DFT results

MAB phase AlB2Mo2 was studied in DFT-r2SCAN, where its total magnetic moment per atom equals 0.00 μ_B/atom.
Within DFT-r2SCAN, K2MgAuAs (space group P63/mmc) is found to have a total magnetic moment per atom of 0.00 μ_B/atom.